Q: What does r²SCAN give for MgIn2IrO6 (R3)?
A: The elastic constant C11 is 291 GPa, the elastic constant C12 is 147 GPa, the elastic constant C13 is 117 GPa, the elastic constant C33 is 197 GPa, the elastic constant C44 is 74.7 GPa and the elastic constant C14 is 5.0 GPa.

Task: estimate the r²SCAN result for Sc₃GeN (Cmcm).
Answer: elastic constant C11 211 GPa, elastic constant C12 63.9 GPa, elastic constant C13 71.1 GPa, elastic constant C22 174 GPa, elastic constant C23 71.2 GPa and elastic constant C33 245 GPa